Calculated properties

hexagonal Mg3In [P6_3/mmc], (20-21) surface plane
functional: LDA
γ_surf: 0.71 J/m^2